Task: estimate the band alignment in G0W0 (on r2SCAN's bands) result for a SnTeO₄F₂(010) slab (space group #60).
Answer: quasiparticle ionisation energy (IE) from G_0W_0 11.09 eV and electron affinity χ of the lowest-energy surface from G_0W_0 6.73 eV

Q: What does r2SCAN+rVV10 give for VO₂ (space group #194) (remark: the magnetic order is undecided)?
A: The maximum on-site magnetic moment is 0.61 μ_B, the net magnetization is 0.32 T, the magnitude of the spin polarization at the Fermi level is 75 % and the ferromagnetic stabilization energy relative to the lowest competing magnetic order is 0.0 meV per magnetic atom.